Computed values

Formula & Case & Functional & Remark & Result \\
\hline
amorphous Ga-Zn oxide (Ga:Zn = 1:2) & Zn atom (bonded to 4 O; 2.54 Å from the defect) at interstitial H (charge +1; as a hydroxyl; nearest metals Ga at 2.5 Å, Zn at 2.5 Å, Zn at 2.8 Å, Ga at 3.0 Å and Zn at 3.3 Å) & DFT-r2SCAN & not checked against measurements; a learned potential made the glass; includes a lasting rearrangement of the glass; without the cell's charged background, about 0.2 eV higher per unit of positive charge; with the core hole its sign may differ & initial-state Zn 1s core-level shift (CLS) from the mean Zn binding energy in the defect-free film -0.05 eV; initial-state Zn 1s core-level binding energy shift relative to the same atom in the defect-free structure -0.18 eV \\
amorphous phase of In-Ga-Zn-O with 2:1:3 cation stoichiometry & Zn atom (bonded to 4 O; 2.51 Å from the defect) at an O vacancy holding two H (charge +2; as one H on metal and a hydroxyl; the missing O was bonded to 2 In and 2 Zn; nearest metals In at 2.1 Å, In at 2.2 Å, Zn at 2.6 Å, Zn at 3.1 Å and Zn at 3.2 Å) & DFT-r2SCAN & not checked against measurements; a learned potential made the glass; without the cell's charged background, about 0.2 eV higher per unit of positive charge; with the core hole its sign may differ & initial-state Zn 1s core-level shift (CLS) from the mean Zn binding energy in the defect-free film 0.24 eV; initial-state Zn 1s core-level binding energy shift relative to the same atom in the defect-free structure 0.04 eV \\
amorphous phase of In-Ga-Zn-O with 5:1:3 cation stoichiometry & Zn atom (bonded to 4 O; 3.96 Å from the defect) at an O vacancy (charge 0; the missing O was bonded to 4 In; nearest metals In at 1.8 Å, In at 1.9 Å, In at 1.9 Å, In at 3.6 Å and In at 3.7 Å) & DFT-r2SCAN & not checked against measurements; a learned potential made the glass; with the core hole its sign may differ & initial-state Zn 1s core-level shift (CLS) from the mean Zn binding energy in the defect-free film 0.11 eV; initial-state Zn 1s core-level binding energy shift relative to the same atom in the defect-free structure -0.04 eV \\
amorphous phase of In-Ga-Zn-O with 3:1:1 cation stoichiometry & Zn atom (bonded to 3 O and 1 H; to 4 O without the defect; 1.82 Å from the defect) at an O vacancy holding one H (charge +1; as H on metal; the missing O was bonded to 2 In and 2 Zn; nearest metals Zn at 1.9 Å, Zn at 1.9 Å, In at 2.1 Å, In at 2.5 Å and Zn at 3.7 Å) & DFT-r2SCAN & not checked against measurements; a learned potential made the glass; without the cell's charged background, about 0.2 eV higher per unit of positive charge; with the core hole its sign may differ & initial-state Zn 1s core-level shift (CLS) from the mean Zn binding energy in the defect-free film 0.72 eV; initial-state Zn 1s core-level binding energy shift relative to the same atom in the defect-free structure 0.86 eV \\
amorphous In-Zn mixed oxide with a molar In-to-Zn ratio of 1:2 & Zn atom (bonded to 4 O; 2.93 Å from the defect) at an O vacancy holding one H (charge +1; as H on metal; the missing O was bonded to 2 In and 2 Zn; nearest metals Zn at 2.0 Å, In at 2.1 Å, Zn at 2.1 Å, In at 2.5 Å and Zn at 2.9 Å) & DFT-r2SCAN & not checked against measurements; a learned potential made the glass; without the cell's charged background, about 0.2 eV higher per unit of positive charge; with the core hole its sign may differ & initial-state Zn 1s core-level shift (CLS) from the mean Zn binding energy in the defect-free film -0.20 eV; initial-state Zn 1s core-level binding energy shift relative to the same atom in the defect-free structure 0.06 eV \\
amorphous In-Zn mixed oxide with a molar In-to-Zn ratio of 1:3 & Zn atom (neighbours O at 1.86, 1.93, 2.01 and 2.48 Å; nearest metal Zn at 2.79 Å), defect-free, quenched sample 7 & DFT-r2SCAN & not checked against measurements; a learned potential made the glass & initial-state Zn 1s core-level shift (CLS) from the mean Zn binding energy in the defect-free film 0.74 eV \\
amorphous InGaZnO4 (a-InGaZnO4) & Zn atom (neighbours O at 1.96, 2.08 and 2.12 Å; H at 1.62 Å; nearest metal Zn at 2.88 Å; 1.62 Å from the defect) at an O vacancy with one H 4.0 Å away (charge -1; as H on metal; the missing O was bonded to 1 In, 1 Ga and 1 Zn; the metals nearest to the vacant site are Ga at 1.4 Å, In at 1.7 Å, Zn at 2.2 Å, Zn at 3.3 Å and In at 3.5 Å) & DFT-r2SCAN & not checked against measurements; a learned potential made the glass; metals trap two of the electrons, and in HSE06 such forms are almost never as stable as charge +1; without the cell's charged background, about 0.2 eV higher per unit of positive charge; with the core hole its sign may differ & initial-state Zn 1s core-level shift (CLS) from the mean Zn binding energy in the defect-free film 0.46 eV; initial-state Zn 1s core-level binding energy shift relative to the same atom in the defect-free structure 0.56 eV \\
amorphous In-Ga-Zn oxide (In:Ga:Zn = 3:2:1) & Zn atom (bonded to 4 O; 3.12 Å from the defect) at an O vacancy holding two H (charge 0; as two H on metals; the missing O was bonded to 1 In and 2 Ga; nearest metals Ga at 2.1 Å, In at 2.1 Å, Ga at 2.4 Å, Ga at 3.2 Å and In at 3.7 Å) & DFT-r2SCAN & not checked against measurements; a learned potential made the glass; with the core hole its sign may differ & initial-state Zn 1s core-level shift (CLS) from the mean Zn binding energy in the defect-free film -0.48 eV; initial-state Zn 1s core-level binding energy shift relative to the same atom in the defect-free structure 0.24 eV \\
amorphous phase of In-Ga-Zn-O with 1:3:6 cation stoichiometry & Zn atom (bonded to 3 O and 1 H; to 4 O without the defect; 1.72 Å from the defect) at interstitial H (charge -1; as H on metal; nearest metals Zn at 1.6 Å, Zn at 1.7 Å, Zn at 2.8 Å, Zn at 2.8 Å and Ga at 2.9 Å) & DFT-r2SCAN & not checked against measurements; a learned potential made the glass; usually not the lowest form at this charge; includes a lasting rearrangement of the glass; without the cell's charged background, about 0.2 eV higher per unit of positive charge; with the core hole its sign may differ & initial-state Zn 1s core-level shift (CLS) from the mean Zn binding energy in the defect-free film 0.50 eV; initial-state Zn 1s core-level binding energy shift relative to the same atom in the defect-free structure 0.13 eV \\
amorphous Ga-Zn mixed oxide with a molar Ga-to-Zn ratio of 2:1 & Zn atom (bonded to 4 O; 3.47 Å from the defect) at interstitial H (charge +1; as a hydroxyl; nearest metals Ga at 2.4 Å, Ga at 2.5 Å, Zn at 2.5 Å, Ga at 2.6 Å and Ga at 3.4 Å) & DFT-r2SCAN & not checked against measurements; a learned potential made the glass; includes a lasting rearrangement of the glass; without the cell's charged background, about 0.2 eV higher per unit of positive charge; with the core hole its sign may differ & initial-state Zn 1s core-level shift (CLS) from the mean Zn binding energy in the defect-free film 0.33 eV; initial-state Zn 1s core-level binding energy shift relative to the same atom in the defect-free structure 0.07 eV \\
amorphous Ga-Zn mixed oxide with a molar Ga-to-Zn ratio of 5:1 & Zn atom (bonded to 4 O; 2.64 Å from the defect) at interstitial H (charge +1; as a hydroxyl; nearest metals Ga at 2.3 Å, Ga at 2.4 Å, Ga at 2.6 Å, Zn at 2.6 Å and Ga at 3.1 Å) & DFT-r2SCAN & not checked against measurements; a learned potential made the glass; without the cell's charged background, about 0.2 eV higher per unit of positive charge; with the core hole its sign may differ & initial-state Zn 1s core-level shift (CLS) from the mean Zn binding energy in the defect-free film 0.64 eV; initial-state Zn 1s core-level binding energy shift relative to the same atom in the defect-free structure 0.24 eV \\
amorphous In-Ga-Zn oxide (In:Ga:Zn = 2:1:2) & Zn atom (bonded to 4 O; 3.79 Å from the defect) at an O vacancy (charge 0; the missing O was bonded to 1 In, 1 Ga and 1 Zn; nearest metals Ga at 1.7 Å, Zn at 1.8 Å, Zn at 2.6 Å, In at 2.9 Å and Ga at 3.7 Å) & DFT-r2SCAN & not checked against measurements; a learned potential made the glass; with the core hole its sign may differ & initial-state Zn 1s core-level shift (CLS) from the mean Zn binding energy in the defect-free film -0.07 eV; initial-state Zn 1s core-level binding energy shift relative to the same atom in the defect-free structure 0.04 eV \\
amorphous In-Zn mixed oxide with a molar In-to-Zn ratio of 1:1 & Zn atom (neighbours O at 1.90, 1.92 and 2.01 Å; H at 1.66 Å; nearest metal Zn at 2.98 Å; 1.66 Å from the defect) at an O vacancy holding two H (charge +2; as one H on metal and a hydroxyl; the missing O was bonded to 3 In and 1 Zn; nearest metals Zn at 1.8 Å, In at 2.2 Å, In at 2.3 Å, In at 2.8 Å and In at 3.0 Å) & DFT-r2SCAN & not checked against measurements; a learned potential made the glass; without the cell's charged background, about 0.2 eV higher per unit of positive charge; with the core hole its sign may differ & initial-state Zn 1s core-level shift (CLS) from the mean Zn binding energy in the defect-free film 1.25 eV; initial-state Zn 1s core-level binding energy shift relative to the same atom in the defect-free structure 1.05 eV \\
amorphous phase of In-Ga-Zn-O with 1:3:2 cation stoichiometry & Zn atom (bonded to 4 O; 3.84 Å from the defect) at an O vacancy holding two H (charge +2; as one H on metal and a hydroxyl; the missing O was bonded to 2 Ga and 2 Zn; nearest metals Zn at 1.5 Å, Ga at 1.9 Å, Zn at 2.2 Å, Ga at 2.3 Å and Ga at 3.3 Å) & DFT-r2SCAN & not checked against measurements; a learned potential made the glass; without the cell's charged background, about 0.2 eV higher per unit of positive charge; with the core hole its sign may differ & initial-state Zn 1s core-level shift (CLS) from the mean Zn binding energy in the defect-free film -0.32 eV; initial-state Zn 1s core-level binding energy shift relative to the same atom in the defect-free structure -0.13 eV \\
amorphous phase of In-Ga-Zn-O with 5:1:6 cation stoichiometry & Zn atom (bonded to 4 O; 3.45 Å from the defect) at an O vacancy with one H 2.7 Å away (charge -1; as H on metal; the missing O was bonded to 1 In and 3 Zn; the metals nearest to the vacant site are Zn at 1.6 Å, Zn at 1.8 Å, In at 2.0 Å, Zn at 2.2 Å and Zn at 3.1 Å) & DFT-r2SCAN & not checked against measurements; a learned potential made the glass; it may ionize in a larger cell; metals trap two of the electrons, and in HSE06 such forms are almost never as stable as charge +1; without the cell's charged background, about 0.2 eV higher per unit of positive charge; with the core hole its sign may differ & initial-state Zn 1s core-level shift (CLS) from the mean Zn binding energy in the defect-free film 0.07 eV; initial-state Zn 1s core-level binding energy shift relative to the same atom in the defect-free structure 0.07 eV \\
amorphous In-Ga-Zn oxide (In:Ga:Zn = 1:1:2) & Zn atom (bonded to 4 O; 3.94 Å from the defect) at an O vacancy (charge 0; the missing O was bonded to 2 In and 1 Ga; nearest metals Ga at 1.5 Å, In at 1.7 Å, In at 2.2 Å, Ga at 3.3 Å and Ga at 3.5 Å) & DFT-r2SCAN & not checked against measurements; a learned potential made the glass; with the core hole its sign may differ & initial-state Zn 1s core-level shift (CLS) from the mean Zn binding energy in the defect-free film 0.06 eV; initial-state Zn 1s core-level binding energy shift relative to the same atom in the defect-free structure 0.06 eV \\
amorphous Ga-Zn oxide (Ga:Zn = 1:1) & Zn atom (bonded to 4 O; 3.95 Å from the defect) at an O vacancy holding two H (charge +2; as one H on metal and a hydroxyl; the missing O was bonded to 2 Ga and 1 Zn; nearest metals Zn at 1.7 Å, Ga at 1.8 Å, Ga at 3.0 Å, Ga at 3.1 Å and Ga at 3.6 Å) & DFT-r2SCAN & not checked against measurements; a learned potential made the glass; includes a lasting rearrangement of the glass; without the cell's charged background, about 0.2 eV higher per unit of positive charge; with the core hole its sign may differ & initial-state Zn 1s core-level shift (CLS) from the mean Zn binding energy in the defect-free film -0.31 eV; initial-state Zn 1s core-level binding energy shift relative to the same atom in the defect-free structure -0.12 eV \\
amorphous In-Zn mixed oxide with a molar In-to-Zn ratio of 1:5 & Zn atom (neighbours O at 1.95, 1.98 and 2.05 Å; H at 1.57 Å; nearest metal Zn at 2.63 Å; 1.57 Å from the defect) at an O vacancy with one H 2.2 Å away (charge -1; as H on metal; the missing O was bonded to 4 Zn; the metals nearest to the vacant site are Zn at 1.6 Å, Zn at 1.6 Å, Zn at 1.9 Å, Zn at 2.3 Å and Zn at 3.4 Å) & DFT-r2SCAN & not checked against measurements; a learned potential made the glass; it may ionize in a larger cell; metals trap two of the electrons, and in HSE06 such forms are almost never as stable as charge +1; without the cell's charged background, about 0.2 eV higher per unit of positive charge; with the core hole its sign may differ & initial-state Zn 1s core-level shift (CLS) from the mean Zn binding energy in the defect-free film 0.51 eV; initial-state Zn 1s core-level binding energy shift relative to the same atom in the defect-free structure 0.17 eV \\
amorphous phase of In-Ga-Zn-O with 2:1:1 cation stoichiometry & Zn atom (bonded to 4 O; to 5 O without the defect; 2.19 Å from the defect) at an O vacancy holding one H (charge -1; as H on metal; the missing O was bonded to 3 In and 1 Zn; nearest metals In at 1.8 Å, In at 2.1 Å, Zn at 2.2 Å, In at 2.3 Å and Ga at 3.2 Å) & DFT-r2SCAN & not checked against measurements; a learned potential made the glass; it may ionize in a larger cell; metals trap two of the electrons, and in HSE06 such forms are almost never as stable as charge +1; without the cell's charged background, about 0.2 eV higher per unit of positive charge; with the core hole its sign may differ & initial-state Zn 1s core-level shift (CLS) from the mean Zn binding energy in the defect-free film 0.17 eV; initial-state Zn 1s core-level binding energy shift relative to the same atom in the defect-free structure 0.59 eV \\
amorphous In-Zn oxide (In:Zn = 2:1) & Zn atom (bonded to 4 O; 3.66 Å from the defect) at an O vacancy holding two H (charge 0; as two H on metals; the missing O was bonded to 4 In; nearest metals In at 1.7 Å, In at 2.4 Å, In at 2.4 Å, In at 2.8 Å and Zn at 3.7 Å) & DFT-r2SCAN & not checked against measurements; a learned potential made the glass; includes a lasting rearrangement of the glass; with the core hole its sign may differ & initial-state Zn 1s core-level shift (CLS) from the mean Zn binding energy in the defect-free film 0.21 eV; initial-state Zn 1s core-level binding energy shift relative to the same atom in the defect-free structure 0.31 eV \\
amorphous In-Ga-Zn oxide (In:Ga:Zn = 1:4:1) & Zn atom (bonded to 4 O; 3.87 Å from the defect) at an O vacancy (charge 0; the missing O was bonded to 1 In and 2 Ga; nearest metals In at 1.2 Å, Ga at 1.6 Å, Ga at 3.2 Å, Ga at 3.3 Å and Ga at 3.4 Å) & DFT-r2SCAN & not checked against measurements; a learned potential made the glass; includes a lasting rearrangement of the glass; with the core hole its sign may differ & initial-state Zn 1s core-level shift (CLS) from the mean Zn binding energy in the defect-free film 0.09 eV; initial-state Zn 1s core-level binding energy shift relative to the same atom in the defect-free structure -0.07 eV \\